Calculated properties

AlYCO (space group P6_3mc); r²SCAN shifted to the HSE06 gap; n(E ⊥ c) at 589 nm 2.78; refractive index n_c at 589 nm 2.49